Computed values

With r2SCAN meta-GGA, we obtain for Ti in Fm-3m a density of states N(E) averaged over approximately E_F ± 0.2 eV of 1.568 states/eV per atom, a mean Fermi speed of 3.487 10⁵ m/s, a G_VRH of 39.44 GPa, a VRH Young's modulus of 106.1 GPa, an elastic constant C11 of 137.8 GPa and an elastic constant C12 of 101.9 GPa. As measured, Ti (hcp, P63/mmc) has a Young's modulus of 116 GPa. As measured, Ti (phase not stated) has a shear modulus of 44 GPa (listed as C44 of isotropic polycrystal).

Calculations on tetragonal MoAg4 in I4/m, tetragonal with LAK yield a net magnetic moment μ of 0.64 μB/atom.

With GGA-PBEsol, we obtain for cubic ReMo3O12 in Im-3m, cubic (remark: doubtful) a density of states N(E) averaged over approximately E_F ± 0.4 eV of 0.130 states/eV per atom.

Calculations on triclinic HfZr3O8 in P1, triclinic (ε_biax = +1.5% in the (001) plane) with r2SCAN meta-GGA yield a lattice constant a of 5.135 Å, a b of 5.161 Å, a lattice parameter c of 5.218 Å, a volumetric mass density of 6.967 g/cm³, a mean nearest-neighbor separation of 2.082 Å and a shortest bond length from O to its first coordination sphere of 2.044 Å.

With rVV10, we obtain for C2H7NS in Cc a directionally averaged hole effective mass (harmonic mean) of 1.310 mₑ.

With r2SCAN meta-GGA, we obtain for V4NO in I41md a volume of 10.7 Å^3/atom.

Calculations on BaNbAs2 in P63/mmc with GGA-PBEsol yield a volume of 23.6 Å^3/atom.

Calculations on monoclinic Ba6SSe3Te2 in C2/m, monoclinic (ε_biax = -1.6% in the (100) plane) with GGA-PBEsol yield a volume of 35.9 Å^3/atom.

Calculations on tetragonal Hf2ZrCo3 in P4/mmm, tetragonal with HSEsol yield a theoretical electronic band gap of 0.00 eV.

With MACE-MPA-0 (machine-learned potential), we obtain for rhombohedral NdMgPO in R-3m, rhombohedral (remark: without LO-TO splitting) a top zone-centre optical mode of 448 cm^-1.

With HSE06+D3(BJ), we obtain for triclinic C4H5N3O5 in P-1, triclinic (-3.6% biaxial strain in (001), no Poisson relaxation) a theoretical electronic band gap of 3.84 eV.

With WC, we obtain for cubic MgLaYAl in F-43m, cubic a theoretical electronic band gap of 0.00 eV.